Computed values

Formula  Case  Method  Remark  Result
Si0.75Ge0.25(001)-2×1 with H surface coverage, in-plane lattice constant fixed to that of Si (ε = −1.0%)  reaction SiCl2(g) + H* → SiHCl2* (insertion in a surface bond) at a surface Si atom, cell cross-section 2.36 nm² parallel to the surface  transition-state theory on rev-vdW-DF2//r2SCAN+rVV10  not checked against measurements; one random arrangement of the alloy  log10 of the reaction rate per free site in s⁻¹ from the gas at 1 Torr and 400 °C 0.0; log10 of the reaction rate per free site in s⁻¹ from the gas at 1 Torr and 600 °C 0.4; log10 of the reaction rate per free site in s⁻¹ from the gas at 1 Torr and 800 °C 0.7; log10 of the reaction rate per free site in s⁻¹ from the gas at 1 Torr and 1000 °C 0.9; log10 of the surface reaction rate constant in s⁻¹, starting from the adsorbed state, at 400 °C 7.4; log10 of the surface reaction rate constant in s⁻¹, starting from the adsorbed state, at 600 °C 8.5
α-cristobalite SiO2(101) with 2.4 -OSi(CH3)3 nm⁻² and 2.4 OH nm⁻²  etch step (*O)Si(CH3)3 + SF4(g) → (*O)SiF(CH3)2 + CH3(SF3)(g) (SF4 replacing CH3), simulation cell with a 1.63 nm² cross-section parallel to the surface  transition-state theory on r2SCAN+rVV10  this method missed its lab check on barriers; a lower path may exist  log10 of the reaction rate per free site (s⁻¹) from the gas at 1 Torr and 25 °C -30.4; log10 of the reaction rate per free site (s⁻¹) from the gas at 1 Torr and 250 °C -17.1; log10 of the reaction rate per free site (s⁻¹) from the gas at 1 Torr and 600 °C -9.9; log10 of the surface reaction rate constant in s⁻¹ at 25 °C, from the adsorbed state -23.9; log10 of the surface reaction rate constant in s⁻¹ at 250 °C, from the adsorbed state -8.6; log10 of the surface reaction rate constant in s⁻¹ at 600 °C, from the adsorbed state -0.5
H/Ge(111) at a coverage of one H on every top-layer Ge atom  etch step (*Ge)3GeH + HCl(g) → (*Ge)3GeCl + H2(g) (HCl replacing H), computational cell spanning 1.25 nm² in the surface plane  transition-state theory on HSE06-D3(BJ)//r2SCAN+rVV10 with a CCSD(T) cluster correction  r2SCAN+rVV10 missed its lab check on barriers  log10 of the reaction rate per free site in s⁻¹ from the gas phase at 1 Torr and 25 °C -20.0; log10 of the reaction rate per free site in s⁻¹ from the gas phase at 1 Torr and 250 °C -9.7; log10 of the reaction rate per free site in s⁻¹ from the gas phase at 1 Torr and 600 °C -4.1; log10 k (k in s⁻¹, reaction from the adsorbed state, 25 °C) -13.1
clean silicon (001) surface with a 2×1 reconstruction  reaction SiF4(g) → SiF3* + F* (dissociative adsorption; the two halves go to the two atoms of one dimer) at whichever two nearby dimer atoms give the lowest path (bare Si and bare Si), cell cross-section 2.36 nm² parallel to the surface  transition-state theory on r2SCAN+rVV10  this method missed its lab check on barriers  log10 of the reaction rate per free site in s⁻¹ from the gas at 1 Torr and 400 °C 1.0; log10 of the reaction rate per free site in s⁻¹ from the gas at 1 Torr and 600 °C 1.3; log10 of the reaction rate per free site in s⁻¹ from the gas at 1 Torr and 800 °C 1.6; log10 of the reaction rate per free site in s⁻¹ from the gas at 1 Torr and 1000 °C 1.8; log10 of the surface reaction rate constant in s⁻¹, starting from the adsorbed state, at 400 °C 8.6; log10 of the surface reaction rate constant in s⁻¹, starting from the adsorbed state, at 600 °C 9.3
clean Ge(001)-2×1  reaction AsH3(g) → AsH2* + H* (dissociative adsorption; AsH2 goes to the Ge atom and H to the Sn atom) at neighbouring atoms of two dimers in one row (bare Ge and bare Sn), 2.56 nm² cell  transition-state theory on RPBE//r2SCAN+rVV10  r2SCAN+rVV10 missed its lab check on barriers  log10 of the reaction rate per free site in s⁻¹ from the gas at 1 Torr and 300 °C -1.9; log10 of the reaction rate per free site in s⁻¹ from the gas at 1 Torr and 400 °C -1.3; log10 of the reaction rate per free site in s⁻¹ from the gas at 1 Torr and 500 °C -0.8
β-Si3N4(0001) with 6.0 F and 6.0 NH per nm²  etch step (*N)2SiF2 + HF(g) → (*N)SiF3 + *NH (HF breaking the Si-N back bond; once the site has reacted with 1 HF; the site also has a dative bond to *NH2), 1.50 nm² cell  transition-state theory on HSE06-D3(BJ)//r2SCAN+rVV10  r2SCAN+rVV10 missed its lab check on barriers  log10 of the reaction rate per free site in s⁻¹ from the gas phase at 1 Torr and 25 °C -9.7; log10 of the reaction rate per free site in s⁻¹ from the gas phase at 1 Torr and 250 °C -4.6; log10 of the reaction rate per free site in s⁻¹ from the gas phase at 1 Torr and 600 °C -1.8
β-ZrF4(100)  ligand transfer F* + CCl4 → Cl* + CFCl3, which hands Cl to a top Zr atom (originally bonded to 6 F), 1.54 nm² cell  transition-state theory on ωB97M-V//r2SCAN+rVV10  r2SCAN+rVV10 missed its lab check on barriers; this method's largest rise lies between other states  log10 of the reaction rate per free site (s⁻¹) from the gas at 1 Torr and 150 °C -0.6; log10 of the reaction rate per free site (s⁻¹) from the gas at 1 Torr and 250 °C -0.2; log10 of the reaction rate per free site (s⁻¹) from the gas at 1 Torr and 350 °C 0.1; log10 of the surface reaction rate constant in s⁻¹ at 150 °C, from the adsorbed state 5.0; log10 of the surface reaction rate constant in s⁻¹ at 250 °C, from the adsorbed state 6.4; log10 of the surface reaction rate constant in s⁻¹ at 350 °C, from the adsorbed state 7.4
a-HfO2 with 6.7 F/nm²  ligand transfer F* + SiBr4 → Br* + SiFBr3, which hands Br to a top Hf atom (originally bonded to 5 F and 1 O), simulation cell with a 1.19 nm² cross-section parallel to the surface  transition-state theory on RPBE//r2SCAN+rVV10  r2SCAN+rVV10 missed its lab check on barriers; a higher saddle may lie on the way; one patch of a glass that a learned potential made; the barrier may be largely the molecule's release from another site; the surface is metastable, as it has a lower form  log10 of the reaction rate per free site (s⁻¹) from the gas at 1 Torr and 150 °C -14.6; log10 of the reaction rate per free site (s⁻¹) from the gas at 1 Torr and 250 °C -11.9; log10 of the reaction rate per free site (s⁻¹) from the gas at 1 Torr and 350 °C -10.0
clean Ge(001)-(2×1) with its surface layer replaced by Si  reaction SiH2Cl2(g) → SiH2Cl* + Cl* (dissociative adsorption; the two halves go to the two atoms of one dimer) at whichever two nearby dimer atoms give the lowest path (bare Si and bare Si), cell cross-section 2.56 nm² parallel to the surface  transition-state theory on rev-vdW-DF2//r2SCAN+rVV10  r2SCAN+rVV10 missed its lab check on barriers  log10 of the reaction rate per free site in s⁻¹ from the gas at 1 Torr and 300 °C 2.8; log10 of the reaction rate per free site in s⁻¹ from the gas at 1 Torr and 400 °C 2.5; log10 of the reaction rate per free site in s⁻¹ from the gas at 1 Torr and 500 °C 2.4; log10 of the surface reaction rate constant in s⁻¹, starting from the adsorbed state, at 300 °C 11.4; log10 of the surface reaction rate constant in s⁻¹, starting from the adsorbed state, at 400 °C 11.5; log10 of the surface reaction rate constant in s⁻¹, starting from the adsorbed state, at 500 °C 11.5
GaN (0001) growth surface, 2×2, with N adatoms and H surface coverage  reaction In(CH3)3(g) + H* → In(CH3)2* + CH4(g) (exchange with a surface group; the molecule's C atom bonds to the surface group's H atom, and the rest of the molecule stays on the surface) at a surface N adatom, cell cross-section 1.05 nm² parallel to the surface  transition-state theory on ωB97M-V//r2SCAN+rVV10  not checked against measurements  log10 of the reaction rate per free site in s⁻¹ from the gas at 1 Torr and 700 °C -2.3; log10 of the reaction rate per free site in s⁻¹ from the gas at 1 Torr and 900 °C -1.7; log10 of the reaction rate per free site in s⁻¹ from the gas at 1 Torr and 1100 °C -1.2; log10 of the surface reaction rate constant in s⁻¹, starting from the adsorbed state, at 700 °C 4.7; log10 of the surface reaction rate constant in s⁻¹, starting from the adsorbed state, at 900 °C 6.0; log10 of the surface reaction rate constant in s⁻¹, starting from the adsorbed state, at 1100 °C 6.9
clean Si(001)-2×1  reaction SiH4(g) → SiH3* + H* (dissociative adsorption; SiH3 goes to the Si atom and H to the Ga atom) at the two atoms of one dimer (bare Si and bare Ga), 2.36 nm² cell  transition-state theory on HSE06-D3(BJ)//r2SCAN+rVV10  r2SCAN+rVV10 missed its lab check on barriers; a lower path may exist  log10 of the reaction rate per free site in s⁻¹ from the gas at 1 Torr and 400 °C 1.2; log10 of the reaction rate per free site in s⁻¹ from the gas at 1 Torr and 600 °C 1.8; log10 of the reaction rate per free site in s⁻¹ from the gas at 1 Torr and 800 °C 2.1; log10 of the reaction rate per free site in s⁻¹ from the gas at 1 Torr and 1000 °C 2.4; log10 of the surface reaction rate constant in s⁻¹, starting from the adsorbed state, at 400 °C 6.8; log10 of the surface reaction rate constant in s⁻¹, starting from the adsorbed state, at 600 °C 8.1
amorphous HfF4  ligand transfer F* + SiHCl(CH3)2 → Cl* + SiHF(CH3)2, which hands Cl to a top Hf atom (originally bonded to 6 F), 1.39 nm² cell  transition-state theory on r2SCAN+rVV10  this method missed its lab check on barriers; one site of one small amorphous model  log10 of the reaction rate per free site (s⁻¹) from the gas at 1 Torr and 150 °C 2.2; log10 of the reaction rate per free site (s⁻¹) from the gas at 1 Torr and 250 °C 1.8; log10 of the reaction rate per free site (s⁻¹) from the gas at 1 Torr and 350 °C 1.6; log10 of the surface reaction rate constant in s⁻¹ at 150 °C, from the adsorbed state 5.1; log10 of the surface reaction rate constant in s⁻¹ at 250 °C, from the adsorbed state 6.5; log10 of the surface reaction rate constant in s⁻¹ at 350 °C, from the adsorbed state 7.5
clean amorphous InGaZnO4 surface  etch step CH3Cl(g) → CH3 (on 1 O) + Cl (on 2 Zn) (CH3Cl breaking its C-Cl bond), simulation cell with a 1.16 nm² cross-section parallel to the surface  transition-state theory on rev-vdW-DF2//r2SCAN+rVV10  not checked against measurements; one patch of a glass that a learned potential made  log10 of the reaction rate per free site (s⁻¹) from the gas at 1 Torr and 250 °C 4.1; log10 of the reaction rate per free site (s⁻¹) from the gas at 1 Torr and 600 °C 3.4; log10 of the surface reaction rate constant in s⁻¹ at 25 °C, from the adsorbed state 2.7; log10 of the surface reaction rate constant in s⁻¹ at 250 °C, from the adsorbed state 6.7; log10 of the surface reaction rate constant in s⁻¹ at 600 °C, from the adsorbed state 8.9
H-covered 4H-SiC(0001) with bilayer steps, apart from the reacting sites  reaction PH3(g) → PH2* + H* (dissociative adsorption; PH2 goes to the Si atom and H to the C atom) at an atom of a step's edge and a top atom bonded to it (bare C and bare Si), cell cross-section 2.62 nm² parallel to the surface  transition-state theory on RPBE//r2SCAN+rVV10  r2SCAN+rVV10 missed its lab check on barriers  log10 of the reaction rate per free site in s⁻¹ from the gas at 1 Torr and 1100 °C 1.9; log10 of the reaction rate per free site in s⁻¹ from the gas at 1 Torr and 1350 °C 2.1; log10 of the reaction rate per free site in s⁻¹ from the gas at 1 Torr and 1600 °C 2.3; log10 of the surface reaction rate constant in s⁻¹, starting from the adsorbed state, at 1100 °C 10.4
α-AlF3(01-12) with one added AlF3 unit  ligand transfer F* + BBr3 → Br* + BFBr2, which hands Br to the added Al atom (originally bonded to 5 F), 1.92 nm² cell  transition-state theory on r2SCAN+rVV10  this method missed its lab check on barriers; the barrier may be largely the molecule's release from another site  log10 of the reaction rate per free site (s⁻¹) from the gas at 1 Torr and 150 °C -2.2; log10 of the reaction rate per free site (s⁻¹) from the gas at 1 Torr and 250 °C -1.7; log10 of the reaction rate per free site (s⁻¹) from the gas at 1 Torr and 350 °C -1.4; log10 of the surface reaction rate constant in s⁻¹ at 150 °C, from the adsorbed state 1.6; log10 of the surface reaction rate constant in s⁻¹ at 250 °C, from the adsorbed state 3.5; log10 of the surface reaction rate constant in s⁻¹ at 350 °C, from the adsorbed state 4.9
hydroxylated monoclinic ZrO2(-111) surface with a bridging OH density of 4.5 nm⁻²  reaction O-Zr(NEtMe)3* + H2O → O-Zr(NEtMe)2(OH)* + HNEtMe (co-reactant's ligand exchange; following O-H* + Zr(NEtMe)4 → O-Zr(NEtMe)3* + HNEtMe; the grafted Zr is bonded to two O of the surface), cell cross-section 1.33 nm² parallel to the surface  transition-state theory on ωB97M-V//r2SCAN+rVV10  r2SCAN+rVV10 missed its lab check on barriers; the barrier may be largely the molecule's release from another site  log10 of the reaction rate per free site in s⁻¹ from the gas at 1 Torr and 300 °C 2.5; log10 of the reaction rate per free site in s⁻¹ from the gas at 1 Torr and 400 °C 2.4; log10 of the surface reaction rate constant in s⁻¹, starting from the adsorbed state, at 100 °C -1.1; log10 of the surface reaction rate constant in s⁻¹, starting from the adsorbed state, at 200 °C 1.8; log10 of the surface reaction rate constant in s⁻¹, starting from the adsorbed state, at 300 °C 3.8; log10 of the surface reaction rate constant in s⁻¹, starting from the adsorbed state, at 400 °C 5.1